Mo monomer on Cu(100) with a quarter of the first-layer atoms replaced by Ge by transition-state theory on PBEsol with r2SCAN+rVV10's prefactor (remark: not checked against measurements; the adatom is metastable, as it's lower once it enters or rearranges the surface; the added element's arrangement is assumed; the prefactor is assumed, and may be tenfold off) => atomic exchange rate per path, adatom with surface atom, at 25 °C 7.5e+07 s⁻¹, atomic exchange rate per path, adatom with surface atom, at 100 °C 6.4e+08 s⁻¹, atomic exchange rate per path, adatom with surface atom, at 250 °C 7.3e+09 s⁻¹, atomic exchange rate per path, adatom with surface atom, at 400 °C 2.8e+10 s⁻¹
W monomer on Mo(110) with a quarter of the first-layer atoms replaced by Sn by transition-state theory on RPBE with r2SCAN+rVV10's prefactor (remark: not checked against measurements; the added element's arrangement is assumed; the prefactor is assumed, and may be tenfold off) => atomic exchange rate per path, adatom with surface atom, at 25 °C 2.1e-20 s⁻¹, atomic exchange rate per path, adatom with surface atom, at 100 °C 5.7e-14 s⁻¹, atomic exchange rate per path, adatom with surface atom, at 250 °C 1.2e-06 s⁻¹, atomic exchange rate per path, adatom with surface atom, at 400 °C 0.014 s⁻¹
a single W adatom on W(110) with Pt in a quarter of its top layer by transition-state theory on r2SCAN+rVV10 (remark: not checked against measurements; the added element's arrangement is assumed; the prefactor is assumed, and may be tenfold off) => atomic exchange rate per path, adatom with surface atom, at 25 °C 2.8e-08 s⁻¹, atomic exchange rate per path, adatom with surface atom, at 100 °C 0.00028 s⁻¹, atomic exchange rate per path, adatom with surface atom, at 250 °C 10 s⁻¹, atomic exchange rate per path, adatom with surface atom, at 400 °C 3500 s⁻¹